DFT results

ordered MgGe2Te0.5SSe1.5 [Cm] by GGA-PBEsol (remark: doubtful: the cell and its end members may not have kept one structure) => ΔH_mix relative to Mg2Ge4S3Se3 (Cm) and Mg2Ge4Te3Se3 (Cm) 6.629 meV atom⁻¹